First-principles data

wurtzite gallium mononitride, Ga-site Li complexed with Be at an interstitial site (Li(Ga)–Be(i)), charge +1, spin 1/2, about Cs symmetry, nucleus: Ga with 4 N at 1.94 to 1.95 Å, 3.49 Å from the atom with the most spin by HSE06 (remark: the isotropic part lacks core polarization) → gallium-69 hyperfine parameter along the principal axis of weakest coupling -10.7 MHz, ⁶⁹Ga principal hyperfine coupling constant (second largest in magnitude) -12.0 MHz, principal value of A(⁶⁹Ga) with the greatest magnitude -12.2 MHz